DFT results

r²SCAN shifted to the HSE06 gap run on Hf2ON2 (C2/m) finished: index of refraction at 589 nm for light polarized 41° from the c-axis = 2.39, refractive index at 589 nm in a direction 16° from the a axis = 2.55, RI at 589 nm (along b) = 2.95